Calculated properties

Task: estimate the BSE on r2SCAN result for NOBr (P21/c).
Answer: linear dichroism of the N K edge 16.81 Mb and depth of the N K edge's first peak under the conduction band by the Bethe-Salpeter equation 3.1 eV

Q: What does r²SCAN give for PtSnO4 (I41md)?
A: The density is 9.10 g/cm³, the energy above competing phases is 18 meV/atom and the cohesive energy is 4.61 eV/atom.

Q: What does HSE give for Al5Sb3Te3 (Pmm2)?
A: The volume is 31.0 Å³/atom.

Q: What does r²SCAN give for AgZn2GaSe4 (I-42m)?
A: The lattice thermal conductivity along a at 300 K by the Boltzmann equation in r2SCAN is 3.00 W/(m K), the lattice thermal conductivity along b at 300 K by the Boltzmann equation in r2SCAN is 3.00 W/(m K), the lattice thermal conductivity along c at 300 K by the Boltzmann equation in r2SCAN is 2.80 W/(m K), the free path beyond which half of the heat is carried at 300 K by the Boltzmann equation in r2SCAN is 51.8 nm, the mean lattice thermal conductivity with one isotope of each element at 300 K by the Boltzmann equation in r2SCAN is 2.96 W/(m K) and the share of the heat-carrying phonons' scattering that is by four-phonon collisions at 300 K by the Boltzmann equation in r2SCAN is 23.0 %.